First-principles data

crystal	space group	method	bulk modulus B [GPa]
NbTiZn6	P4/mmm	DFT-r2SCAN	120
Al4HfRh5	P4/mmm	DFT-r2SCAN	210
Pt9VY2	P4/mmm	DFT-r2SCAN	203
Pd9GaSn2	P4/mmm	DFT-r2SCAN	169